crystal  symmetry  case  theory  remark  result
InB7N8  Cmm2  pressure: 8 GPa  rev-vdW-DF2  -  longest B bond length in the first coordination shell 1.534 angstrom; volumetric strain -12.51 %
ordered Cd0.75Mg0.25Te  Cmmm  -  DFT (PBEsol)  -  volume per atom 26.8 Å3/atom
Si2GeN4  P21/m  (100) biaxial strain, ε = +2.4%  PET-OMat-S (machine-learned potential)  -  volume per atom 11.6 Å3/atom
Pb2CoMgO4  P4/mmm  -  MACE-MPA-0 (machine-learned potential)  doubtful: it relaxed to a cell whose proportions differ from the given one's by over 8%; without LO-TO splitting  highest optical phonon frequency at Γ 743 cm^-1
W3Pt  P2/m  -  DFT-LDA  -  density of electronic states g(E) within roughly 0.2 eV on either side of the Fermi level 0.774 states/eV per atom
phosphorus(III) chloride  P63  -  SevenNet-l3i5+D3(BJ) (machine-learned potential)  -  bulk elastic modulus 6 GPa
zirconium(IV) selenide  P-3m1  -4.5% uniaxial deformation along [11-20]  GFN1-xTB (tight binding)  doubtful: it relaxed to a cell whose proportions differ from the given one's by over 8%  lowest Γ-point phonon frequency excluding acoustic modes (imaginary reported as negative) 125.7 cm^-1
Hf4ZrW3C8  Cm  (001) biaxial strain, ε = +1.2%  DFT (PBEsol)  -  a-axis length 21.08 angstrom; lattice constant b 3.223 angstrom; c 5.502 angstrom; theoretical density 12.97 g/cm^3; average distance from each atom to its closest neighbor 2.221 angstrom; minimum first-shell coordination distance d_min of W 2.142 angstrom
Zn2GeHfO6  R3  (0001) biaxial strain, ε = -0.8%  DFT (PBEsol)  -  calculated band gap 2.85 eV
Al2SeS  -  sheet  DFT (PBEsol)  without LO-TO splitting  highest optical phonon frequency at Γ 475 cm^-1
NiCuIn2  P2/m  -  MACE-MPA-0 (machine-learned potential)  -  lowest Γ-point phonon frequency excluding acoustic modes (imaginary reported as negative) 43.64 cm^-1
ordered Ba0.5Sr0.5ZrO3  Amm2  +1.2% uniaxial deformation along [001]  r2SCAN meta-GGA  -  volume per atom 14.7 Å3/atom